Task: estimate the r2SCAN result for AlAgY (P-62m, no. 189).
Answer: volume 21.3 Å³/atom

Task: estimate the r2SCAN result for Cu6OF11 (P1, no. 1).
Answer: mean Bader charge (Cu) 1.45 e, mean Bader charge (O) -0.91 e and mean Bader charge (F) -0.71 e

Task: estimate the r2SCAN result for V6GeP (Pm-3, no. 200).
Answer: unscreened plasma energy of free electrons 3.27 eV, lowest plasmon 21.11 eV, sunlight absorbed by an opaque piece 38 %, daylight through a 10 nm film 14 % and mean interband ε2 from 800 to 2500 nm 48

Q: What does r2SCAN give for Gd2O6S (C2/c, no. 15)?
A: The formation energy is -2.90 eV/atom.

Q: What does r2SCAN+rVV10 give for AgCs4Sb2Cl12 (R-3m, no. 166)?
A: The net magnetic moment is 0.00 μB/atom.

Q: What does r2SCAN give for Zr6Ir5Cu (Immm)?
A: The electrons per atom (filled shells, Zr 4d) is 3.0, the band centre from the Fermi level (filled shells, Zr 4d) is -3.28 eV, the electrons per atom (filled shells, Ir 5d) is 8.0, the band centre from the Fermi level (filled shells, Ir 5d) is -3.57 eV, the electrons per atom (filled shells, Cu 3d) is 9.7 and the band centre from the Fermi level (filled shells, Cu 3d) is -3.55 eV.

Q: What does r2SCAN+rVV10 shifted to the HSE06 gap give for C26H20N2O2S4 (P-1, no. 2)?
A: The refractive index at 589 nm (at 27° from b) is 1.57, the refractive index at 589 nm (at 30° from a) is 2.41 and the refractive index at 589 nm (at 24° from c) is 3.65.

Task: estimate the r2SCAN + spin-orbit coupling result for manganese orthotellurate (Mn3TeO6) (R-3, no. 148).
Answer: magnetic anisotropy constant 0.17 MJ/m³ and magnetic anisotropy energy 0.043 meV per magnetic atom